Simulation summary

Formula  Space group  System  Functional  Electronic DOS in a window of about ±0.4 eV centered on the Fermi energy [states/eV per atom]
Si3CGe2  P3m1  Ge_Si× defect (next to 3 C and 1 Ge), 24 atoms per supercell  GFN1-xTB (tight binding)  0.258